1. Ba₂CuO₃ (space group Immm): DFT (r2SCAN) mean coefficient of linear thermal expansion at 100 K 7.5 10⁻⁶/K, mean coefficient of linear thermal expansion at 200 K 11.4 10⁻⁶/K, mean coefficient of linear thermal expansion at 300 K 12.8 10⁻⁶/K, mean coefficient of linear thermal expansion at 400 K 13.3 10⁻⁶/K, mean coefficient of linear thermal expansion at 500 K 13.6 10⁻⁶/K, mean coefficient of linear thermal expansion at 700 K 13.9 10⁻⁶/K
2. Zn₃Se₂S (space group Cc), 600 K: DFT (r2SCAN) lattice thermal conductivity 6.5 W m-1 K-1, lattice thermal conductivity κ_pure of isotopically pure material 6.6 W m-1 K-1, lattice thermal conductivity at a grain size of 100 nm 3.4 W m-1 K-1, phononic thermal diffusivity 3.4 mm²/s, isochoric heat capacity Cv 1.88 MJ/(m³ K), heat-capacity-weighted anharmonic phonon linewidth as a percentage of frequency 3.2
3. PuOBr (space group P4/nmm): r2SCAN and PBEsol+U highest polar longitudinal optical phonon frequency 528 1/cm
4. LuZnPO (space group R-3m): DFT (r2SCAN) highest lattice vibrational frequency 573 1/cm, highest LO phonon frequency at Γ 573 1/cm, average phonon frequency ⟨ω⟩ 240 1/cm, Debye temperature from the first moment of the phonon density of states 461 K, largest gap in the phonon spectrum 44 1/cm, zero-point vibrational energy (ZPVE) 44.7 meV/atom
5. CuAu-ordered CuInS2 (space group P-4m2): DFT (r2SCAN) m_h* (Fröhlich model) 0.81 m_e, electron Fröhlich mass 0.086 m_e
6. CrB-type ScSi (space group Cmcm): DFT (r2SCAN) s11(0 K) 6.84 1/TPa, s22(0 K) 4.35 1/TPa, s33(0 K) 5.55 1/TPa, s12(0 K) -0.99 1/TPa, s13(0 K) -2.30 1/TPa, s23(0 K) -0.28 1/TPa
7. InTeI (space group P21/c), at 300 K: r2SCAN+rVV10 lattice thermal conductivity 0.67 W m-1 K-1, lattice thermal conductivity κ_pure of isotopically pure material 0.67 W m-1 K-1, lattice thermal conductivity at a grain size of 100 nm 0.57 W m-1 K-1, phononic thermal diffusivity 0.64 mm²/s, isochoric heat capacity Cv 1.04 MJ/(m³ K), heat-capacity-weighted anharmonic phonon linewidth as a percentage of frequency 2.5
8. AgCuAs₂O₆ (space group C2/c): DFT (r2SCAN) mean on-site force constant Φ_ii of Ag 54 N/m, mean on-site force constant Φ_ii of Cu 110 N/m, mean on-site force constant Φ_ii of As 691 N/m, mean on-site force constant Φ_ii of O 241 N/m